Simulation summary

Cs2Rb2Mg4Sb3As [I4mm, No. 107] by PBEsol -> formation energy -0.61 eV per atom
LiLu2NbO6 [P2_1/c, No. 14] by MACE-MPA-0 (machine-learned potential) -> formation energy -3.23 eV per atom
TiTaRu2Ga4 [P4mm, No. 99] by r²SCAN-L -> formation energy -0.24 eV per atom
Hf4Rh4Sb3As [P-43m, No. 215] by SevenNet-l3i5 (machine-learned potential) -> formation energy -0.92 eV per atom